[r2SCAN+rVV10] one N2 molecule on free-standing monolayer h-BN with a divacancy (remark: r2SCAN+rVV10 missed its lab check on the few such cases measured; bonds of the sheet break open; one such state, which may not be the lowest): chemisorbed-state energy referenced to the gas phase = -5.34 eV
[r2SCAN+rVV10] isolated O2 molecule on free-standing graphene with a di-vacancy rimmed by 4 substitutional O atoms (remark: r2SCAN+rVV10 missed its lab check on the few such cases measured): ΔETS for permeation (vs. free gas) = 3.78 eV, physisorption binding energy Eb (negative for a bound state) = -0.146 eV, permeation barrier from the physisorbed state = 3.93 eV
[RPBE-D3(0) on r2SCAN+rVV10 geometries] one Ne atom on free-standing monolayer 1H-MoS2 with a vacancy of one Mo and all its six S neighbours (remark: r2SCAN+rVV10 missed its lab check on the few such cases measured; the empty opening is metastable; partly strain, at r2SCAN+rVV10's lattice constant): ΔETS for permeation (vs. free gas) = 0.45 eV, permeation barrier from the physisorbed state = 0.51 eV
[HSE06-D3(BJ) on r2SCAN+rVV10 geometries] one He atom on free-standing monolayer 1H-MoS2 with a vacancy of one Mo and three of its S neighbours (cut from the upper face) (remark: r2SCAN+rVV10 missed its lab check on the few such cases measured; the defect has reconstructed, with an atom moved to another site; partly strain, at r2SCAN+rVV10's lattice constant): ΔETS for permeation (vs. free gas) = 2.02 eV, transition-state energy above the upper-side physisorption well for passing through the sheet = 2.06 eV